First-principles data

Compound & Space group & Case & Method & Remark & Result \\
\hline
Ba₃PbV₂O₈ & Amm2 & - & DFT-r2SCAN & - & mass density 6.790 g cm⁻³; average nearest-neighbor distance 2.145 Å; unit-cell edge length a 5.585 Å; b-axis lattice constant 5.584 Å; c-axis lattice parameter 13.31 Å; mean nearest-neighbour (NN) distance of barium for a coordination number of 9 2.789 Å \\
GaAl₃N₃As & P3m1 & - & r2SCAN+D3(BJ)-ATM & - & volume per atom 13 Å3/atom \\
NiAs-type aluminium arsenide & P6₃/mmc & S dopant on an As site (S(As)), 16.7% S doping & N12 & - & density of states within about 0.4 eV of the Fermi energy 0.163 states/eV per atom \\
AuBi₂Sb & R3̄m & neutral Sb-site vacancy (V(Sb)), 28 atoms/cell & r2SCAN+SOC & - & density of states within about 0.4 eV of the Fermi energy 0.473 states/eV per atom \\
Co₂Ni₇ & P3̄1m & (112̄0) facet, 8.5 Å thick layer & DFT-PBEsol & - & surface formation energy 2.7 J m⁻² \\
Zr₄WZn₃ & P4/mmm & (110) facet, 9.5 Å thick layer & HSEsol & doubtful: it includes the strain energy of another functional's geometry & surface formation energy 2.1 J m⁻² \\
Ti3TaNb2Ru6 & P-3m1 & neutral Ti-on-Nb antisite, 36-atom cell, from the pure elements & DFT-PBEsol & - & formation enthalpy -1.3 eV \\
Ru₂NiCuAl₄ & I4mm & (100) facet, 8.0 Å thick layer & r2SCAN+rVV10 & - & density of states within about 0.2 eV of the Fermi energy 0.506 states/eV per atom \\
Fe4PdNi5 & Pmmm & - & WC & - & magnetic moment per atom 1.4 μB per atom \\
Ag₃Cu₃Al & R3m & - & DFT-r2SCAN & - & unit-cell edge length a 2.793 Å; c-axis lattice parameter 45.41 Å \\
CuAgHPS₄ & P1 & - & DFT-r2SCAN & - & elastic-constant Debye temperature TD 278.9 K \\
BaLaZn₂Si₂ & P3̄m1 & (112̄0) facet, 4.2 Å thick layer & DFT-PBEsol & - & work function Φ 2.8 eV \\
Cs₂TaSI₅ & I4mm & P dopant on a S site (P(S)), sublattice concentration 1/4 & DFT-HSE06 & - & computed largest eigenvalue gap in the neighborhood of the Fermi level 0.902 eV; net spin magnetisation per cell 1 Bohr magnetons; largest single-site spin moment (m_max) 0.259 Bohr magnetons \\
Al₄Sb₃P & P4̄3m & - & SOGGA11 & - & computed band gap 0.5 eV \\
BaRh₂Zn & R3m & (112̄0) facet, 6.6 Å thick layer & DFT-HSE06 & - & computed band gap 0.0 eV \\
Cs₂Rh₂NiS₄ & Fmmm & (110) facet, 7.6 Å thick layer & DFT-PBEsol & - & work function Φ 3.8 eV \\